K2HgZnH4 in I-42m / G0W0 from HSE06 / lowest direct QP gap from one-shot GW starting from HSE06 5.27 eV / smallest vertical gap relative to the band gap Eg, both from HSE06-based G₀W₀ 0.14 eV
K₂I₃Cl in R3̄m, No. 166 / G0W0 from HSE06 / lowest direct QP gap from one-shot GW starting from HSE06 4.16 eV / smallest vertical gap relative to the band gap Eg, both from HSE06-based G₀W₀ 0.00 eV
Sc2Ge2TeF13 in P-1, start: HSE06 / G0W0 from HSE06 / lowest direct QP gap from one-shot GW starting from HSE06 4.43 eV / smallest vertical gap relative to the band gap Eg, both from HSE06-based G₀W₀ 0.00 eV
B3NO6 in C2, start: HSE06 / G0W0 from HSE06 / lowest direct QP gap from one-shot GW starting from HSE06 6.70 eV / smallest vertical gap relative to the band gap Eg, both from HSE06-based G₀W₀ 0.00 eV
Cs₈CrAs₁₄O₄ in C2, No. 5, start: HSE06 / G0W0 from HSE06 / lowest direct QP gap from one-shot GW starting from HSE06 2.25 eV / smallest vertical gap relative to the band gap Eg, both from HSE06-based G₀W₀ 0.03 eV
Na₁₅Sn₄ReO₁₈F₂ in P1̄, No. 2 / G0W0 from HSE06 / lowest direct QP gap from one-shot GW starting from HSE06 5.32 eV / smallest vertical gap relative to the band gap Eg, both from HSE06-based G₀W₀ 0.05 eV
B2S3 in Cc, start: HSE06 / G0W0 from HSE06 / lowest direct QP gap from one-shot GW starting from HSE06 5.24 eV / smallest vertical gap relative to the band gap Eg, both from HSE06-based G₀W₀ 0.00 eV
(NH₄)₂Rb₃Al₄TaF₂₂ in P1, No. 1, start: HSE06 / G0W0 from HSE06 / lowest direct QP gap from one-shot GW starting from HSE06 10.32 eV / smallest vertical gap relative to the band gap Eg, both from HSE06-based G₀W₀ 0.00 eV
cesium vanadium sulfide (Cs₄VS₅) in C2/m, No. 12, start: HSE06 / G0W0 from HSE06 / lowest direct QP gap from one-shot GW starting from HSE06 3.38 eV / smallest vertical gap relative to the band gap Eg, both from HSE06-based G₀W₀ 0.02 eV
K2Pt3TiCl12 in P-1, start: HSE06 / G0W0 from HSE06 / lowest direct QP gap from one-shot GW starting from HSE06 4.03 eV / smallest vertical gap relative to the band gap Eg, both from HSE06-based G₀W₀ 0.10 eV
CdBr2Cl3 in P1, start: HSE06 / G0W0 from HSE06 / lowest direct QP gap from one-shot GW starting from HSE06 3.89 eV / smallest vertical gap relative to the band gap Eg, both from HSE06-based G₀W₀ 0.01 eV
K₂Ba(O₂)₂ in I4/mmm, No. 139 / G0W0 from HSE06 / lowest direct QP gap from one-shot GW starting from HSE06 2.66 eV / smallest vertical gap relative to the band gap Eg, both from HSE06-based G₀W₀ 0.26 eV
CsGa3Te8Cl12 in R32, start: HSE06 / G0W0 from HSE06 / lowest direct QP gap from one-shot GW starting from HSE06 3.28 eV / smallest vertical gap relative to the band gap Eg, both from HSE06-based G₀W₀ 0.07 eV
cadmium telluride (CdTe₂) in Pa3̄, No. 205 / G0W0 from HSE06 / lowest direct QP gap from one-shot GW starting from HSE06 1.54 eV / smallest vertical gap relative to the band gap Eg, both from HSE06-based G₀W₀ 0.30 eV
sodium cadmium sulfide (Na₂Cd₃S₆) in C2, No. 5 / G0W0 from HSE06 / lowest direct QP gap from one-shot GW starting from HSE06 2.41 eV / smallest vertical gap relative to the band gap Eg, both from HSE06-based G₀W₀ 0.00 eV
PtSO4 in Im-3m, start: HSE06 / G0W0 from HSE06 / lowest direct QP gap from one-shot GW starting from HSE06 4.42 eV / smallest vertical gap relative to the band gap Eg, both from HSE06-based G₀W₀ 0.04 eV
Cs₁₀CrAs₁₄O₄I₂ in P1, No. 1, start: HSE06 / G0W0 from HSE06 / lowest direct QP gap from one-shot GW starting from HSE06 2.54 eV / smallest vertical gap relative to the band gap Eg, both from HSE06-based G₀W₀ 0.03 eV
CsK4BaMg8Ga8(NO)F48·2H2O in P1, start: HSE06 / G0W0 from HSE06 / lowest direct QP gap from one-shot GW starting from HSE06 6.82 eV / smallest vertical gap relative to the band gap Eg, both from HSE06-based G₀W₀ 0.00 eV
WTeO6 in Imma / G0W0 from HSE06 / lowest direct QP gap from one-shot GW starting from HSE06 4.93 eV / smallest vertical gap relative to the band gap Eg, both from HSE06-based G₀W₀ 0.37 eV
TlCd₅O(OH)₆F₅ in Pm, No. 6, start: HSE06 / G0W0 from HSE06 / lowest direct QP gap from one-shot GW starting from HSE06 3.65 eV / smallest vertical gap relative to the band gap Eg, both from HSE06-based G₀W₀ 0.01 eV
cesium cadmium palladium sulfide (Cs₄Cd₅PdS₈) in C2, No. 5, start: HSE06 / G0W0 from HSE06 / lowest direct QP gap from one-shot GW starting from HSE06 3.30 eV / smallest vertical gap relative to the band gap Eg, both from HSE06-based G₀W₀ 0.11 eV
scandium rhodium tungsten oxide (ScRhW₃O₁₂) in R3̄, No. 148, start: HSE06 / G0W0 from HSE06 / lowest direct QP gap from one-shot GW starting from HSE06 4.76 eV / smallest vertical gap relative to the band gap Eg, both from HSE06-based G₀W₀ 0.00 eV
sodium bismuth tin oxide (Na₁₁BiSn₄O₁₆) in P2, No. 3, start: HSE06 / G0W0 from HSE06 / lowest direct QP gap from one-shot GW starting from HSE06 3.50 eV / smallest vertical gap relative to the band gap Eg, both from HSE06-based G₀W₀ 0.09 eV